Compound  Symmetry  Method  E_form [eV atom⁻¹]
Cs2SnCl4Br2  I4/mmm  PBEsol  -1.53